Within r²SCAN+U, TlSr4Fe2O9 (Fmm2) is found to have a formation energy from the elements of -2.32 eV/atom.
Rb2Ce2DyS6 (rubidium cerium dysprosium sulfide) (C2/m) was studied in r²SCAN+rVV10, where its formation energy from the elements equals -2.11 eV/atom.
BaLa4Cr4TiO15 (C2/c) was studied in r²SCAN+U, where its formation energy from the elements equals -3.23 eV/atom.
Th (Im-3m) was studied in r²SCAN, where its formation energy from the elements equals 0.16 eV/atom.
Within r²SCAN, Cs5OsO6 (cesium osmium oxide) (C2/m) is found to have a formation energy from the elements of -1.47 eV/atom.
Within r²SCAN+rVV10, Cs2AgScI6 (Fm-3m) is found to have a formation energy from the elements of -1.36 eV/atom.
the Sr-In-Al compound Sr5InAl8 (R-3m) was studied in r²SCAN, where its formation energy from the elements equals -0.32 eV/atom.
Within r²SCAN+rVV10, Y4NiTe2Se (P2/m) is found to have a formation energy from the elements of -1.39 eV/atom.
the Co-Ir compound CoIr2 (P-3m1) was studied in r²SCAN, where its formation energy from the elements equals 0.04 eV/atom.
K3LiAs2O7 (C2221) was studied in r²SCAN, where its formation energy from the elements equals -1.88 eV/atom.
Within r²SCAN+rVV10, CsAlP2Se4S3 (C2) is found to have a formation energy from the elements of -0.66 eV/atom.
BaCuAmO2(BO3) (P4bm) was studied in r²SCAN, where its formation energy from the elements equals -2.58 eV/atom.
Ca3Bi2F (calcium bismuth fluoride) (Pnma) was studied in r²SCAN+rVV10, where its formation energy from the elements equals -1.81 eV/atom.
CoMnPtO6 (P-31c) was studied in r²SCAN+U, where its formation energy from the elements equals -1.06 eV/atom.
Within r²SCAN+U, SrNiF5 (strontium nickel fluoride) (P21/c) is found to have a formation energy from the elements of -2.91 eV/atom.
Within r²SCAN, the Y-Mg-Sn compound YMgSn3 (Pbcm) is found to have a formation energy from the elements of -0.39 eV/atom.
the Na-Pd-Hg compound NaPdHg (Imma) was studied in r²SCAN, where its formation energy from the elements equals -0.32 eV/atom.
KNdP4O12 (potassium neodymium tetraphosphate) (C2/c) was studied in r²SCAN, where its formation energy from the elements equals -2.65 eV/atom.
CuMgGe2O6 (C2/c) was studied in r²SCAN+U, where its formation energy from the elements equals -1.92 eV/atom.
Cs2NpB2O7 (C2/c) was studied in r²SCAN+U, where its formation energy from the elements equals -2.72 eV/atom.
Nb6Pd5Au (Immm) was studied in r²SCAN, where its formation energy from the elements equals -0.29 eV/atom.
Within r²SCAN, UPu3P4 (uranium plutonium phosphide) (Pm-3m) is found to have a formation energy from the elements of -1.48 eV/atom.
Within r²SCAN+rVV10, Tl5PaS5 (thallium protactinium sulfide) (C2/m) is found to have a formation energy from the elements of -0.85 eV/atom.
MgZnV2O6 (magnesium zinc vanadium oxide) (Cm) was studied in r²SCAN+U, where its formation energy from the elements equals -2.41 eV/atom.